Calculated properties

vdW-DF-cx predicts that the Co-Ni compound Co$_7$Ni$_2$ (space group P-31m) has an electronic density of states near the Fermi level (within about 0.4 eV) of 1.147 states/eV per atom, a spin polarization near E$_F$ of -63.75 % and a largest single-site spin moment (m$_{max}$) of 1.698 Bohr magnetons.